Simulation summary

formula	symmetry	theory	result
K4SI2	I4/mmm	r2SCAN+rVV10	energy separation between the two highest valence bands 0.00 eV
RuY2	I4/mcm	r2SCAN	shortest Y–Ru bond length 2.95 Å
Ga2Ba4NaB8O18Br3	P42nm	r2SCAN	E_hull 0.0 meV per atom; E_coh per atom 6.01 eV/atom; density 4.25 g/cm^3
In2MgBa2P4	C2/m	r2SCAN+rVV10	electron effective mass m* 0.42 mₑ
AuPt6W	P4/mmm	r2SCAN	bulk modulus B0 259 GPa
Ti2I2BrCl	Pmn21	r2SCAN+U+rVV10	shortest Ti–Cl bond length 2.57 Å; shortest Ti–Br bond length 2.70 Å; shortest Ti–I bond length 2.91 Å
Rb2LiNbS4	P-1	r2SCAN+rVV10	4p orbital population per Rb atom (occupied states) 6.0; centre of gravity of the occupied Rb 4p states with respect to the top of the valence band -9.85 eV; 4d orbital population per Nb atom (occupied states) 3.9; 3p orbital population per S atom (occupied states) 4.8; centre of gravity of the occupied S 3p states with respect to the top of the valence band -1.51 eV
KIn4	I4/mmm	r2SCAN	average Bader volume per K atom 22.2 Å^3; average Bader volume per In atom 31.9 Å^3
C6H18Mn2O16	P-1	r2SCAN+U+rVV10	θCW 0.21 K
C13H12O6	P21	r2SCAN+rVV10	2p orbital population per C atom (occupied states) 2.6; centre of gravity of the occupied C 2p states with respect to the top of the valence band -4.99 eV; 1s orbital population per H atom (occupied states) 0.7; centre of gravity of the occupied H 1s states with respect to the top of the valence band -5.44 eV; 2p orbital population per O atom (occupied states) 4.5; centre of gravity of the occupied O 2p states with respect to the top of the valence band -4.14 eV
ZnLuFrTe3	Cmcm	r2SCAN+rVV10	centre of gravity of the occupied Te 5s states with respect to the top of the valence band -10.75 eV; 5p orbital population per Te atom (occupied states) 4.8; centre of gravity of the occupied Te 5p states with respect to the top of the valence band -2.07 eV
SrBa2As4	Fdd2	r2SCAN+rVV10	density of states effective mass for electrons 0.53 mₑ; effective density of states in the conduction band at 300 K 9.7e+18 cm^-3; E_CB2 − E_CB1 0.00 eV; hole effective mass 1.6 mₑ; valence-band density-of-states effective mass 2.1 mₑ; hole effective density of states (Nv) at 300 K 7.9e+19 cm^-3
Ca3C3Se	P-6m2	r2SCAN	computed direct gap Eg^dir 2.23 eV
Pt5Rh6Ni	Immm	r2SCAN	average net Bader charge per Ni atom 0.40 e; average net Bader charge per Rh atom 0.13 e; average net Bader charge per Pt atom -0.24 e
NiCu2AsO6	C2/c	r2SCAN+U	elastic constant C46 16.6 GPa
NiRhCu3	Cc	r2SCAN	average net Bader charge per Ni atom 0.05 e; average net Bader charge per Rh atom -0.28 e; average net Bader charge per Cu atom 0.08 e
LaAu2Al4Ge	P4/nmm	r2SCAN	average net Bader charge per La atom 1.53 e; average net Bader charge per Au atom -3.29 e; average net Bader charge per Al atom 1.73 e; average net Bader charge per Ge atom -1.88 e
Mn4CrV5	P4/mmm	r2SCAN	electric field gradient (EFG) Vzz at chromium nuclei 2.28 ×10²¹ V/m²; electric field gradient asymmetry η at the chromium nucleus 0.00; absolute value of the nuclear quadrupole coupling constant of chromium 8.25 MHz; highest Cr NQR frequency 4.13 MHz
CuRbCl2F	I4/mcm	r2SCAN shifted to the HSE06 gap	long-wavelength refractive index 1.80; ion-clamped dielectric constant 3.23; RI at 589 nm 1.87; long-wavelength birefringence 0.045; Δn at 589 nm 0.084; νd 13
Pt4PdLa	P-6m2	r2SCAN	reflectivity for light of wavelength 450 nm 58 %; reflectivity for light of wavelength 550 nm 62 %; reflectivity for light of wavelength 633 nm 63 %; reflectivity for light of wavelength 650 nm 63 %
AlBiS3	P21/c	r2SCAN+rVV10	band gap pressure coefficient -140 meV/GPa; computed ∂Eg/∂(ln V) 3.64 eV; computed slope of the minimum direct gap vs. ln(V/V0) 3.17 eV; B 26.1 GPa
PdNbSe5	Cmcm	r2SCAN+rVV10	bulk resistivity times mean free path along the axis where the product is largest 612 ×10⁻¹⁶ Ω m²
IrMnCl6	C2	r2SCAN	⟨μ_spin(Mn)⟩ including induced moments 3.99 μB
C26H34N2O4	P-1	r2SCAN+rVV10 shifted to the HSE06 gap	long-wavelength refractive index 1.84; ion-clamped dielectric constant 3.39; RI at 589 nm 1.98; long-wavelength birefringence 0.493; Δn at 589 nm 0.679; νd 5.5
tetragonal double perovskite barium yttrium tantalate	-	r2SCAN	5p orbital population per Ba atom (occupied states) 5.9; centre of gravity of the occupied Ba 5p states with respect to the top of the valence band -10.62 eV; 4d orbital population per Y atom (occupied states) 1.3; centre of gravity of the occupied Y 4d states with respect to the top of the valence band -2.32 eV; 5d orbital population per Ta atom (occupied states) 2.4; centre of gravity of the occupied Ta 5d states with respect to the top of the valence band -3.10 eV
Ac3I2O10	I4/mmm	r2SCAN	net magnetization 0.042 T; spin polarization at EF 18 %
Bi2Pb4Te7	R-3m	r2SCAN+rVV10	ΔEf -0.40 eV/atom
CaAu2F12	P-4m2	r2SCAN+rVV10	E_hull 34 meV per atom; E_coh per atom 3.03 eV/atom; density 4.70 g/cm^3; ΔHf (incl. SOC) -1.694 eV/atom
AuPd15Hf4	P4/mmm	r2SCAN	ΔEf -0.75 eV/atom
Ir4BiS8	C2/m	r2SCAN	computed SOC-corrected band gap 0.00 eV
GaCuLa4	P21/m	r2SCAN	plasma energy 2.34 eV; vF,rms 2.62 ×10⁵ m/s; ρλ 25.3 ×10⁻¹⁶ Ω m²; lowest Drude plasma frequency 2.29 eV; largest principal value of ωp 2.44 eV; resistivity–mean free path product along the best axis 23.5 ×10⁻¹⁶ Ω m²
PtI3 (platinum triiodide)	C2/c	r2SCAN+rVV10	density of states effective mass for electrons 0.41 mₑ; effective density of states in the conduction band at 300 K 6.5e+18 cm^-3; E_CB2 − E_CB1 0.44 eV; hole effective mass 2.4 mₑ; valence-band density-of-states effective mass 3.6 mₑ; hole effective density of states (Nv) at 300 K 1.7e+20 cm^-3